[DFT-r2SCAN] Pt2InS3 (P-3m1): nearest neighbours (Pt–S) = 2.36 Å, nearest neighbours (Pt–In) = 2.85 Å
[DFT-r2SCAN] Ho11In6Si4 (I4/mmm): nearest neighbours (Ho–Si) = 2.79 Å, nearest neighbours (In–In) = 2.92 Å, nearest neighbours (Ho–In) = 3.06 Å
[r2SCAN+U shifted to the HSE06 gap] KMoP2O7 (P21/c): refractive index at 589 nm (at 17° from a) = 1.71, refractive index at 589 nm (at 34° from c) = 1.72, refractive index at 589 nm (along b) = 1.73
[DFT-r2SCAN] Mg2Sc3TiS8 (R-3m): net magnetic moment = 0.07 μB per atom
[r2SCAN shifted to the HSE06 gap] ZnTaO3 (P-1): onset of direct absorption at 1 per μm = 2.96 eV, computed onset above band gap = 0.28 eV, onset of direct absorption at 10 per μm = 3.04 eV, direct absorption at 589 nm = 0.00 per μm, efficiency of an ideal solar cell 0.5 μm thick by direct absorption = 4.5 %
[DFT-r2SCAN] TaNbCr4 (F-43m): formation energy = 0.10 eV per atom
[r2SCAN+U] FeCO3 (C2/c): mean electron effective mass = 3.50 electron masses
[DFT-r2SCAN] VNi12In3 (P4/mmm): plasma frequency = 2.47 eV, rms Fermi velocity = 2.21 ×10⁵ m/s, resistivity times mean free path = 21.9 ×10⁻¹⁶ Ω m², lowest plasma frequency = 1.88 eV, highest plasma frequency = 2.71 eV, resistivity times mean free path along best axis = 18.5 ×10⁻¹⁶ Ω m²
[DFT-r2SCAN] Sr2Pt4ZnIn3 (P-4m2): electrons per atom (filled shells, In 5p) = 2.3, band centre from the Fermi level (filled shells, In 5p) = -3.06 eV
[DFT-r2SCAN] ThSiS (I4/mmm): interband ε2 (3 eV) = 12, interband ε2 (5 eV) = 11
[r2SCAN+U] CaMn2(P2O7)2 (P1): mean Bader charge (Ca) = 1.68 e, mean Bader charge (Mn) = 1.95 e, mean Bader charge (P) = 3.89 e, mean Bader charge (O) = -1.51 e
[DFT-r2SCAN] YIrSn2 (Cmcm): plasma frequency = 3.58 eV, rms Fermi velocity = 5.18 ×10⁵ m/s, resistivity times mean free path = 22.8 ×10⁻¹⁶ Ω m², lowest plasma frequency = 3.28 eV, highest plasma frequency = 3.86 eV, resistivity times mean free path along best axis = 20.6 ×10⁻¹⁶ Ω m²
[r2SCAN+U] ordered Ba0.5Sr0.5Y2CuO5 (Pmc21): net magnetic moment = 0.00 μB per atom
[DFT-r2SCAN] Sc2Hf3Zn2 (R3m): resistivity times mean free path along worst axis = 33.1 ×10⁻¹⁶ Ω m²
[DFT-r2SCAN] Ca2CuGe3 (P6/mmm): mean interband ε2 from 800 to 2500 nm = 11
[DFT-r2SCAN] LaRuSi2 (P21/m): shear modulus = 61.5 GPa, Young's modulus = 158 GPa, Poisson ratio = 0.29, density = 6.42 g/cm³, hydrostatic bulk modulus = 124 GPa, universal anisotropy index = 0.85